[rVV10] Hf4C2AsSe(11-20) slab in P-6m2, film thickness 8.5 Å: work function = 4.0 eV
[r2SCAN meta-GGA] Zr8Au in I4/mmm: density of states within about 0.2 eV of the Fermi level = 1.245 states/eV per atom
[DFT (PBEsol)] Ta4V2C3 in P3m1, Hf substituting for Ta (site 3 of 4), 1 in 16: density of states within about 0.4 eV of the Fermi level = 0.487 states/eV per atom
[HSE06 hybrid DFT] lead zirconate titanate 50/50 in Cm, Sb substitutional on Zr, site fraction 1/4 (remark: doubtful: it includes the strain energy of another functional's geometry): substitution energy = 8.1 eV
[r²SCAN+rVV10] tantalum disilicide in P3112, Sn substitutional on Ta, site fraction 1/9: density of states within about 0.4 eV of the Fermi level = 0.298 states/eV per atom
[PET-OMat-S (machine-learned potential)] Pt2NiAg in R-3m, (11-20) surface, 4.1 Å film: surface energy = 1.7 J/m2
[r2SCAN meta-GGA] RhCoNi4Al6 in Pmm2, Zn substitutional on Ni (site 4 of 4), site fraction 1/8: lattice constant a = 2.909 Å, lattice constant b = 5.749 Å, lattice constant c = 8.749 Å, mean distance from the doped site to its 8 nearest neighbours = 2.556 Å, change in volume per atom = 1.495 %
[HSE06 hybrid DFT] FeCo3(10-10) slab in P-3m1, film thickness 10.6 Å: net magnetic moment = 2.1 μB/atom